First-principles data

HSE06 gives TlTaV$_{2}$O$_{8}$ in Pnma, no. 62 a theoretical smallest valence-to-conduction band separation at the same k-point of 3.94 eV, a theoretical electronic band gap E$_{g}$ with SOC included of 3.92 eV and a theoretical smallest same-k valence-to-conduction gap with SOC of 3.92 eV.

HSE06 predicts that BaCe$_{2}$Si$_{2}$S$_{8}$ in Cc, no. 9 has a theoretical smallest valence-to-conduction band separation at the same k-point of 3.80 eV.